First-principles data

Formula & Symmetry & Case & Method & Calculated maximum gap around the Fermi energy [eV] & Calculated HOMO-LUMO gap [eV] \\
\hline
Ag2Al2SSe3 & C2, No. 5 & I on the S site (IS), 1/4 substitution & HSE & 2.296 & 0.000 \\